According to DFT-PBEsol, an (110)-oriented 180° domain boundary in polar orthorhombic Hf0.75Zr0.25O2, space group Pca2_1 (with the tetragonal pattern reversed and the polar layers in register, cations ordered with one Zr in each 12-atom cell) (remark: not checked against measurements) has a domain wall formation energy (DWE) of 169.6 mJ/m² and a wall polarization change ΔP, with oxygen crossing the cation layer of 134.7 μC cm⁻².

At the PBEsol on r2SCAN+rVV10 geometries level, wurtzite Al0.667Lu0.333N, 180° domain wall, (11-20) wall plane (the armchair inversion boundary, one random arrangement of 240 sites) (remark: not checked against measurements) shows a domain wall formation energy (DWE) of 219 mJ/m² and a mean domain-wall motion barrier (rigid planar wall, one step) of 152 mJ/m².

According to r2SCAN on r2SCAN+rVV10 geometries, the 180° domain wall on (010) in polar orthorhombic (Pca21) Hf0.806Ce0.194O2 (with the tetragonal pattern kept and the polar layers in register, one random arrangement of 216 sites) (remark: not checked against measurements; a layer may have turned towards the monoclinic phase; the walls aren't all flat) has a domain wall formation energy (DWE) of 172 mJ/m².

At the r2SCAN+rVV10 level, an (100)-oriented 180° domain boundary in polar orthorhombic HfO2, space group Pca2_1 (with the tetragonal pattern kept and the polar layers shifted by half a cell, at -1% biaxial strain across the polar axis) (remark: not checked against measurements; the functionals may have ended in unlike forms of the wall) shows a domain wall formation energy (DWE) of 543.8 mJ/m².

At the PBEsol on r2SCAN+rVV10 geometries level, an (010)-oriented 180° domain boundary in polar orthorhombic Hf0.375Zr0.625O2, space group Pca2_1 (with the tetragonal pattern reversed and the polar layers in register, which is locally Pbca, one random arrangement of 168 sites) (remark: not checked against measurements) shows a domain wall formation energy (DWE) of -22 mJ/m².